First-principles data

At the DFT (PBE) level, Ba2ZrTiO6 (space group Amm2) (-2% biaxial strain in the (100) plane) shows a longest Ba–neighbour distance in the first coordination sphere of 3.024 Å and an ε_zz (z normal to the (100) plane) of 1.312 %.
At the DFT (PBEsol) level, Ba4Ti3O10 (space group Cmce) (-1.5% uniaxial strain along [010]) shows a longest Ba–neighbour distance in the first coordination sphere of 2.850 Å and an average strain perpendicular to the loading direction of 0.298 %.